## Pd2Rh3 [R-3m, #166]
r²SCAN+rVV10 results
density: 12.36 g cm⁻³
energy relative to the most stable decomposition products: 30 meV/atom
E_coh: 5.24 eV atom⁻¹
DOS at the Fermi level: 1.29 per eV per atom

## Tl4GeS4 [Cc, #9]
r²SCAN+rVV10 results
density: 6.88 g cm⁻³
energy relative to the most stable decomposition products: -25 meV/atom
E_coh: 3.36 eV atom⁻¹
experiment: Tl4GeS4 (monoclinic): density 6.74 g/cm³ (directly measured density)

## Nb2Ti2BaO6 [P4/mmm, #123]
r²SCANh results
density: 6.24 g cm⁻³
energy relative to the most stable decomposition products: 24 meV/atom

## RuBi12O20 [I23, #197]
DFT-r2SCAN results
density: 9.08 g cm⁻³
energy relative to the most stable decomposition products: 41 meV/atom
E_coh: 3.98 eV atom⁻¹

## VFeSbO6 [P42nm, #102]
r²SCAN+U+rVV10 results
density: 5.67 g cm⁻³
energy relative to the most stable decomposition products: -6 meV/atom

## Ra3Si6O9N4 [P3, #143]
DFT-r2SCAN results
density: 5.39 g cm⁻³
energy relative to the most stable decomposition products: -9 meV/atom
E_coh: 6.10 eV atom⁻¹

## ordered Mg0.75Zn0.25O [Cm, #8]
DFT-r2SCAN results
density: 3.56 g cm⁻³
energy relative to the most stable decomposition products: 82 meV/atom
E_coh: 4.80 eV atom⁻¹

## Cu2ZnSiSe2S2 [Pc]
DFT-r2SCAN results
density: 4.71 g cm⁻³
energy relative to the most stable decomposition products: -1 meV/atom
E_coh: 3.70 eV atom⁻¹

## Bi3Te4 [R-3m]
vdW-DF-cx results
density: 8.03 g cm⁻³
energy relative to the most stable decomposition products: 47 meV/atom
DOS at the Fermi level: 0.47 per eV per atom

## LaY3S6 [R-3]
r²SCAN+rVV10 results
density: 3.71 g cm⁻³
energy relative to the most stable decomposition products: 122 meV/atom
E_coh: 5.92 eV atom⁻¹

## Co16Hf6Si7 [Fm-3m, #225]
DFT-r2SCAN results
density: 10.20 g cm⁻³
energy relative to the most stable decomposition products: -65 meV/atom
E_coh: 5.66 eV atom⁻¹
DOS at the Fermi level: 0.39 per eV per atom

## orthorhombic TiGdO3
r²SCAN+U results
density: 7.09 g cm⁻³
energy relative to the most stable decomposition products: -60 meV/atom